Computed values

Task: estimate the SOGGA result for tetragonal Al1 Ga1 Mn6 (space group P4/mmm) (remark: doubtful: it includes the strain energy of another functional's geometry).
Answer: energy of mixing from Mn3Ga and Mn3Al in the Pm-3m structure -24.06 meV/atom